Simulation summary

amorphous phase of In-Ga-Zn-O with 1:3:2 cation stoichiometry, In atom (bonded to 5 O; 2.85 Å from the defect) at interstitial H (charge -1; as a hydroxyl; nearest metals Zn at 2.4 Å, Zn at 2.5 Å, Zn at 2.8 Å, In at 2.9 Å and Ga at 2.9 Å) | r²SCAN (remark: such values missed their lab check, which had only other elements; a learned potential made the glass; metals trap two of the electrons, and in HSE06 such forms are almost never as stable as charge +1) | ¹¹⁵In C_Q -280 MHz | asymmetry parameter η of the electric field gradient tensor 0.81
RhSi (Pnma), off-center N on Rh's site | PBEsol + defect scattering theory (remark: not checked against measurements; only the initial slope, as a whole at.% may add far less; may depend on the cell's size) | isotropic average of the dilute-limit defect resistivity per at.% 219 μΩ cm per at.%
bare Cu(111) vs. a-SiO2 (4.1 OH/nm²), initial uptake of trichloro(cyclopentadienyl)hafnium after the inhibitor bis(dimethylamino)dimethylsilane (100 Pa; a full layer wherever it stays), at 10 Pa precursor | transition-state theory on r²SCAN+rVV10 (no better than guessing on published processes) (remark: this method missed its lab check on sticking probabilities; first steps on ideal surfaces, not a film's selectivity; one patch of a glass that a learned potential made; the limits are for a further step that takes 1 s or no time; the slab has a lower form; this approach missed its lab check on selectivity; uptake on SiO2 may be too high) | lower bound on log10(r_uptake on Cu(111) / r_uptake on SiO2) at 150 °C 7.0 | lower bound on log10(r_uptake on Cu(111) / r_uptake on SiO2) at 250 °C 3.6 | lower bound on log10(r_uptake on Cu(111) / r_uptake on SiO2) at 350 °C 1.2 | upper limit of log10(R_Cu(111)/R_SiO2) for uptake at 150 °C 9.9 | upper limit of log10(R_Cu(111)/R_SiO2) for uptake at 250 °C 9.3 | upper limit of log10(R_Cu(111)/R_SiO2) for uptake at 350 °C 8.8
oxygen vacancy in amorphous In–Ga–Zn–O (In:Ga:Zn = 5:1:6), structure 1, 162 atoms per cell, EF = EC, μ = ½E(O2) | HSE06 (remark: a learned potential made the glass; not checked against measurements) | defect formation energy at the lowest-energy site, q = +2 1.30 eV | defect formation energy at the lowest-energy site, q = 0 2.48 eV
a-Si3N4 with an areal density of 4.3 per nm² for NH2 and 4.3 per nm² for NH, reaction [C5H7O2]* + Hf(OtBu)4 → OtBu* + [C5H7O2]Hf(OtBu)3 (Hf(OtBu)4 = tetrakis(tert-butoxo)hafnium) at a full inhibitor layer of acetylacetone (enol) (bound by Hacac + NH2* → C5H7O2* + NH3; 3.4 per nm²), 1.16 nm² supercell, gas pressure 10 Pa | transition-state theory on HSE06-D3(BJ)//r²SCAN+rVV10 (remark: not checked against measurements; crowded by its periodic images; from a constrained structure, not a true saddle; its edge-sharing tetrahedra may be unusually reactive; one patch of a glass that a learned potential made; the final products' energy is unknown; the slab has a lower form; with estimated vibrations) | log10(net TOF / s⁻¹) at 150 °C, without competing reactions -85.2 | log10(net TOF / s⁻¹) at 250 °C, without competing reactions -70.3 | log10(net TOF / s⁻¹) at 350 °C, without competing reactions -60.1
self-trapped holes (a peroxide at charge +2) in amorphous In-Ga oxide (In:Ga = 3:1), on atoms within a few Å of an O site at the top of the valence band, originally bonded to Ga at 1.81 Å, In at 2.08 Å, In at 2.09 Å | HSE06 (remark: a learned potential made the glass; not checked against measurements, and a related check on crystals missed; a single hole may be bound too weakly; one site in one model) | effective correlation energy U_eff -0.70 eV
gas-phase dissociation NiH(acac) → NiH + acac, acac: acetylacetonato | B2GP-PLYP-D3(BJ)//ωB97X-D3(BJ) (remark: not checked against measurements; spin-contaminated) | bond dissociation energy (BDE) at 0 K 4.03 eV
anatase TiO2 with 1 Sc for Ti and 1 V for Ti in 16 formula units, lowest arrangement found, stress-free, space group P1, the ideal anatase cell's axes a ≤ b | r²SCAN+rVV10 (remark: not checked against measurements; the cell is polar, so this may be a frozen ferroelectric's response; includes local shifts around the defects) | polarization estimated from nominal ionic charges 4.5 μC/cm2